Calculated properties

the first intermediate in the aqueous cleavage of the Si-N bond of Si(NH2)(OH)2-NHSiH3 (a cluster model of silicon nitride) by H2F3⁻, 3 further explicit waters, etchant at 1 mol/L, associative path; at this point: adduct by ωB97M-V/SMD//B3LYP-D4 => Si-N WBO (bond to leaving group) 0.77, central Si atomic charge (IAO) 1.85 e, leaving N atom charge (IAO) -1.19 e, WBI of the newly formed Si–F bond 0.49
the second transition state in the aqueous cleavage of the Si-N bond of SiF3-NHSiH3 (a cluster model of silicon nitride) by HF, 1 further explicit water, etchant at 1 mol/L, associative path; at this point: H transfer by ωB97M-V/SMD//B3LYP-D4 => Si-N WBO (bond to leaving group) 0.74, central Si atomic charge (IAO) 2.00 e, leaving N atom charge (IAO) -1.19 e
second intermediate in the aqueous cleavage of the Si-N bond of SiCl(OH)2-NHSiH3 (a cluster model of nitride with leftover Cl) by water (helped by NH3), 3 further explicit waters, etchant at 1 mol/L, associative path; at this point: adduct by ωB97M-V/SMD//B3LYP-D4 => Si-N WBO (bond to leaving group) 0.47, central Si atomic charge (IAO) 1.76 e, leaving N atom charge (IAO) -0.95 e
fifth intermediate in the aqueous cleavage of the Si-N bond of Si(NHSiH3)(NH2)2-NHSiH3 (a cluster model of silicon nitride) by HF2⁻ with NH4⁺, 3 further explicit waters, etchant at 1 mol/L, its parts already together, associative path; at this point: adduct by ωB97M-V/SMD//B3LYP-D4 => Si-N WBO (bond to leaving group) 0.43, central Si atomic charge (IAO) 1.79 e, leaving N atom charge (IAO) -0.94 e